Computed values

We ran HISS on monoclinic B5N2SbPAs [Cm, #8] (remark: doubtful: the cell and its end members may not have kept one structure) and found that its excess enthalpy over a mechanical mixture of Cm B5N2P2As and Cm B5N2Sb2As is 17.65 meV atom⁻¹.
When orthorhombic ZnBe2HgS2Se2 [Cmm2, #35] is calculated with DFT (r2SCAN), the volume is 19.7 A^3/atom.
When LuNi4In [F-43m] is calculated with DFT (r2SCAN), the volume is 13.8 A^3/atom.
We ran PBEsol+DMFT on tetragonal NiPd2RuGe2 [P-4m2, #115] and found that its computed Eg is 0.00 eV.
When cubic AlCuAuHf [F-43m, #216] is calculated with MACE-MPA-0 (machine-learned potential), the formation energy from the elements is -0.40 eV per atom.
We ran PET-OMAD-S+D3(BJ) (machine-learned potential) on montroydite (HgO) [Pnma] (+1.12% shear strain between [100] and [001]) and found that its lowest zone-center optical phonon frequency (negative if imaginary) is 39.50 cm^-1.
When triclinic BaBO3 [P1, #1] (pressurized to 4.5 GPa) is calculated with OFR2, the computed direct gap Eg,dir is 3.814 eV.
We ran HSE06+D3(BJ) on trigonal SnTiS2Se2 [P-3m1, #164] and found that its volume is 21.4 A^3/atom.
When tetragonal ordered Ge0.25Si0.75 [P-4m2, #115] (+2.4% [100] uniaxial strain) is calculated with r2SCAN-L, the volume is 20.9 A^3/atom.
We ran DFT (r2SCAN) on tetragonal SrLi2SiS4 [I-42m, #121] and found that its effective mass of electrons is 0.45 m₀.
When cubic GaNi2V [Fm-3m, #225] is calculated with N12 (remark: without LO-TO splitting), the ω_max(Γ) is 220 cm^-1.
When Be2CdZnTe4 [P3m1] is calculated with hybrid DFT (HSE06), the computed direct gap Eg,dir is 2.262 eV.
We ran DFT (PBEsol) on rhombohedral Cd7S3SeTe3 [R3m, #160] and found that its lowest zone-center optical phonon frequency (negative if imaginary) is 17.10 cm^-1.
We ran MACE-MPA-0 (machine-learned potential) on tetragonal TaV2Si2 [P4/mbm, #127] and found that its lowest zone-center optical phonon frequency (negative if imaginary) is 98.93 cm^-1.
We ran DFT (r2SCAN) on orthorhombic Zn2CuAg [Pmm2, #25] and found that its volume is 14.1 A^3/atom.
When cubic NbAu3Te4 [P-43m, #215] is calculated with DFT (PBEsol) (remark: doubtful), the effective mass of electrons is 1.00 m₀.